Calculated properties

r2SCAN predicts that Lu₃Pt₄ (R3̄, #148) has a states at the Fermi level of 0.33 per eV per atom.